First-principles data

## germanium dangling bond with two Ge neighbors and one O neighbor, near the interface between Ge(001) and GeO2, Ge side of interface 1, d = 0.8 Å
hybrid DFT (HSE06) results
remark: one site in one model; one charge is only metastable; this method failed its lab check on Si and SiC
E(+1/0) − EV, with EV of Ge: -0.04 eV

## an O vacancy near the interface of Al2O3 on Ge(001), 1.4 Å into the amorphous Al2O3 from interface 1, the upper (001) face of Ge against Al2O3, at a site bonded to 1 Al + 1 Ge
hybrid DFT (HSE06) results
remark: one site in one model; a metastable level; includes a wider rearrangement of the stack; the carrier is trapped on other atoms nearby; not converged with the cell's size; a lower structure may be missing; this method missed its lab check
E(+2/+1) − EV, with EV of Ge: 0.36 eV
(+2/+1) charge transition level below the CBM of Ge: 0.30 eV
+2/+1 trap level above the valence band edge of amorphous Al2O3: 2.64 eV
separation between the amorphous Al2O3 conduction-band edge and the +2/+1 trap level, EC − Et: 2.80 eV